{"compound": "NiNb2O4(SO3)2", "space_group": "P-1", "method": "r2SCAN+DMFT at 600 K with no U on the anions", "optical absorption edge of the insulator at α = 5 μm⁻¹ from dynamical mean-field theory [eV]": 3.2, "α_sol (200 nm film, DMFT) [%]": 4.6, "optical absorption coefficient α at λ = 633 nm (DMFT) [per μm]": 0.0, "DMFT reflectance at 633 nm [%]": 13, "computed paramagnetic bandgap Eg in the dynamical mean-field theory optics calculation [eV]": 2.9}
{"compound": "BaMg2F6", "space_group": "Pnma", "system": "(111)-oriented surface", "method": "r²SCAN", "specific surface energy [J m-2]": 0.71}